{"formula": "Hg2SO4", "sg": "P2/c", "xc": "r2SCAN", "net magnetization [μB/atom]": 0.00}